Calculated properties

Within RPBE, diffusion of the pair of substitutional Ti and a vacancy on Si sites along the (114)[1-10] symmetric tilt grain boundary in C11b WSi2 (remark: not checked against measurements) is found to have a segregation energy relative to the same defect in bulk WSi2 (negative = favourable) of -2.56 eV.